band alignment (HSE06, as a correction to r²SCAN+rVV10) predicts that the (010) ZnTiNb2O8 surface [C2/c, no. 15] (against: Si) has a HSE06 conduction band offset at the most stable surface relative to Si of 0.65 eV, an energy barrier for hole transfer from silicon at the most stable face with the HSE06 hybrid functional of 2.73 eV and a HSE06 limiting injection barrier from Si of 0.65 eV.